Compound	Space group	System	Theory	Remark	Result
YCuSe2	P21/c	Sr substituting for Y, 1 in 8	r²SCAN	-	lattice constant a 6.659 Å; lattice constant b 7.313 Å; lattice constant c 7.126 Å; mean distance from the doped site to its 11 nearest neighbours 3.222 Å; change in volume per atom 1.925 %
lutetium pyrogermanate (Lu2Ge2O7)	C2/m	(110) facet, 10.7 Å film	r²SCAN	-	electron affinity 2.89 eV
CuNiSr2As2	P-6m2	neutral As-site vacancy (V(As)) (next to 3 Ni), 24-atom cell	PBEsol+DMFT	-	largest lasting moment of a d shell in the paramagnet 0.193 μB; largest instantaneous moment of a d shell 0.925 μB
HfGeSi2O8	Immm	neutral O-site vacancy (V(O)) (next to 2 Si), 36-atom cell, from the pure elements	AM05	doubtful: it includes the strain energy of another functional's geometry	defect formation energy 6.21 eV
HgCuAgGeSe4	I-4	In on the Hg site (In(Hg)), 1 in 4	HSE06	-	theoretical gap between filled and empty levels 0.000 eV
Al3Zn	P4/mmm	(110) facet, 10.0 Å film	r²SCAN	-	surface energy 1.00 J/m²
Al3Cu2Rh	P4/mmm	(110) facet, 10.7 Å film	PBEsol	-	density of states within about 0.2 eV of the Fermi level 0.355 states/eV per atom
RuTaHf2	P4/mmm	(110) facet, 6.8 Å film	MS1	doubtful: it includes the strain energy of another functional's geometry	surface energy 2.20 J/m²